DFT results

Calculations on bixbyite Y2O3(111) with 3.1 O nm⁻² substituted by S, starting from the clean surface (1.94 nm² cell) with r2SCAN+rVV10 (remark: from a provisional projection) yield a ⟨ICOHP⟩ of S–Y bonds, added S bound to 3 Y of -3.75 eV and a ⟨ICOBI⟩(S–Y), added S, CN_Y = 3 of 0.67.